Compound, Symmetry, Method, Result
cesium magnesium vanadium chloride CsMgVCl6, C2, r2SCAN+U+rVV10, average QTAIM atomic volume of Cs 38.6 Å^3; average QTAIM atomic volume of Mg 5.4 Å^3; average QTAIM atomic volume of V 9.3 Å^3; average QTAIM atomic volume of Cl 31.4 Å^3
Sr3Ga4Al2, P-6m2, r²SCAN, average QTAIM atomic volume of Sr 21.2 Å^3; average QTAIM atomic volume of Ga 31.1 Å^3; average QTAIM atomic volume of Al 22.2 Å^3